According to r2SCAN, In_Si in tetragonal SiS2 (I-42d) (1 out of 16) has a net spin magnetization integrated over the cell of 1 Bohr magnetons and a maximum site-projected spin moment of 0.080 Bohr magnetons.
At the PET-OMat-S (machine-learned potential) level, the (010) MoAs2 surface (C2/m) (d_slab = 8.2 Å) shows a γ_surf of 1.3 J/m².
At the r2SCAN level, a neutral Au vacancy (site 1 of 7) in Au14CuIn (Amm2) (32-atom cell) shows a density of electronic states g(E) within roughly 0.4 eV on either side of the Fermi level of 0.281 states/eV per atom.
According to HSE06, Fe_Ru (next to 7 Ru and 6 Si) in Ru5Si3 (Pbam) (1 out of 20) has a substitution energy E_sub of 0.2 eV.
At the r2SCAN level, Au_Pt (site 1 of 3) in Pt10Na3Si5 (R32) (1 out of 20) shows a density of electronic states g(E) within roughly 0.4 eV on either side of the Fermi level of 0.287 states/eV per atom.
At the SevenNet-0+D3(BJ) (machine-learned potential) level, Cd5S4Se (I-4) shows a shear modulus (VRH average) of 9.63 GPa, a modulus of elasticity (Hill average) of 27.33 GPa, a second-order elastic constant C11 of 65.06 GPa, a second-order elastic constant C12 of 48.67 GPa, a second-order elastic constant C13 of 52.79 GPa and a second-order elastic constant C33 of 62.26 GPa.
According to HSE06+D3(BJ), a two-dimensional structure of PuI3 (Cmcm) (2L) (remark: doubtful) has a theoretical bandgap energy of 2.0 eV.
At the HSE06 level, Al8RhNi7 (I4/mmm) (closely spaced dopants) shows a density of electronic states g(E) within roughly 0.4 eV on either side of the Fermi level of 0.294 states/eV per atom.
According to r2SCAN+SOC, Sb_W in MoW2NbS8 (Imm2) (1 out of 4) (remark: doubtful: it includes the strain energy of another functional's geometry) has a substitution energy E_sub of 5.0 eV.
At the r2SCAN level, Se_Ni in spinel Ni2GeO4 (with 25% selenium) (remark: doubtful: the cell's symmetry or starting geometry may have kept it from a lower structure) shows an average of the 6 shortest interatomic distances from the doping site of 2.287 angstrom and a relative change in mean atomic volume of 23.44 %.
At the r2SCAN level, the (11-20) NiTaSi surface (R-3m) (d_slab = 5.8 Å) shows a work function of 4.4 eV.
According to r2SCAN, Ga_Ru in Al3Ru2 (I4/mmm) (1 out of 18) (remark: doubtful) has a substitution energy E_sub of 1.6 eV.
According to HSE06, Ga_Hg in HgCu2O4 (I41/a) (1 out of 4) has a theoretical largest eigenvalue gap in the neighborhood of the Fermi level of 1.371 eV and a theoretical HOMO-LUMO energy gap ΔEHL of 0.000 eV.
According to MACE-MPA-0 (machine-learned potential), neutral Vac_Nb (site 1 of 2) in Nb2ZrN3 (R32) (48 atoms per supercell, pure elements as reference) has a defect formation energy of 2.6 eV.
At the optB88-vdW level, a neutral Zn vacancy in rock-salt ZnO (Fm-3m) (32-atom cell, Zn-rich) (remark: doubtful: it includes the strain energy of another functional's geometry) shows a defect formation energy of 3.8 eV.
At the r2SCAN+SOC level, neutral Vac_Sn in SnAg4Ba2Ge3 (P-4m2) (40 atoms per supercell, pure elements as reference) (remark: doubtful) shows a defect formation energy of 1.1 eV.
At the r2SCAN+rVV10 level, Sb_Ru in Al2Ru (I4/mmm) (1 out of 9) (remark: doubtful: it includes the strain energy of another functional's geometry) shows a substitution energy E_sub of 6.1 eV.
According to r2SCAN, UPt2Sn (P63/mmc) has a density of electronic states g(E) within roughly 0.2 eV on either side of the Fermi level of 1.106 states/eV per atom, a spin polarization ratio near the Fermi energy of 36.64 % and a maximum site-projected spin moment of 1.735 Bohr magnetons.
According to PBEsol+D3(BJ), the (100) surface of Zn2AlNO2 (Cmc21) (14.2 Å film) has an IP of 5.7 eV.
At the HSE06 level, Pb4Cd4KCs7 (Cm) (closely spaced dopants) shows a cell length a of 18.02 angstrom, a lattice parameter b of 14.14 angstrom, a c of 12.09 angstrom and a minimum K–K separation of 4.059 angstrom.
According to PBEsol, BiZn2Y5 (I4/mcm) has a density of electronic states g(E) within roughly 0.4 eV on either side of the Fermi level of 0.958 states/eV per atom.
At the HSE06 level, the (010) Zn3Ni7 surface (C2/m) (d_slab = 3.6 Å) (remark: doubtful: it includes the strain energy of another functional's geometry) shows a γ_surf of 1.4 J/m².
According to HISS, neutral Vac_B (next to 2 B and 8 Fe) in CoFe6MnB4 (Cmm2) (36 atoms per supercell) has a density of electronic states g(E) within roughly 0.4 eV on either side of the Fermi level of 0.236 states/eV per atom, a spin polarization ratio near the Fermi energy of -15.91 %, a net spin magnetization integrated over the cell of 64.34 Bohr magnetons and a maximum site-projected spin moment of 3.496 Bohr magnetons.
At the M05-2X level, Pt3SnS4Se4 (P3m1) (remark: doubtful) shows a theoretical largest eigenvalue gap in the neighborhood of the Fermi level of 2.586 eV and a theoretical HOMO-LUMO energy gap ΔEHL of 2.586 eV.